DFT results

Task: estimate the DFT-r2SCAN result for Mn2Ga3 (P4/m).
Answer: volumetric mass density 7.35 g cm⁻³, formation energy with respect to competing phases 28 meV/atom, cohesive energy per atom 3.17 eV/atom and density of states at the Fermi energy 0.30 per eV per atom

Q: What does DFT-r2SCAN give for Ni2Pd13 (No. 2)?
A: The volumetric mass density is 11.43 g cm⁻³, the formation energy with respect to competing phases is 12 meV/atom, the cohesive energy per atom is 4.17 eV/atom and the density of states at the Fermi energy is 1.05 per eV per atom.

When Mn4N (Pm-3m) is measured, the density is 6.789 g/cm³ (X-ray density).
Task: estimate the DFT-r2SCAN result for antiperovskite Mn4N (Pm-3m).
Answer: volumetric mass density 6.19 g cm⁻³, formation energy with respect to competing phases -13 meV/atom, cohesive energy per atom 3.85 eV/atom and density of states at the Fermi energy 0.44 per eV per atom

Q: What does revTPSS give for cubic Laves phase LaOs2?
A: The volumetric mass density is 15.31 g cm⁻³ and the density of states at the Fermi energy is 1.13 per eV per atom.

Task: estimate the DFT-r2SCAN result for CoGe3Sr (No. 107).
Answer: volumetric mass density 6.45 g cm⁻³, formation energy with respect to competing phases 36 meV/atom, cohesive energy per atom 3.98 eV/atom and density of states at the Fermi energy 0.38 per eV per atom

In experiments on Ni3Zr2 (amorphous), the density is 7.81 g/cm³.
Q: What does DFT-r2SCAN give for Ni3Zr2 (No. 63)?
A: The volumetric mass density is 7.91 g cm⁻³, the formation energy with respect to competing phases is 92 meV/atom, the cohesive energy per atom is 5.43 eV/atom and the density of states at the Fermi energy is 0.548 per eV per atom.

Q: What does DFT-r2SCAN give for MnNa2S4Ti (No. 10)?
A: The volumetric mass density is 3.07 g cm⁻³, the formation energy with respect to competing phases is 9 meV/atom, the cohesive energy per atom is 4.13 eV/atom and the density of states at the Fermi energy is 0.17 per eV per atom.

Q: What does r2SCAN+U give for MnO6SnSr2 (No. 225)?
A: The volumetric mass density is 6.10 g cm⁻³ and the formation energy with respect to competing phases is 41 meV/atom.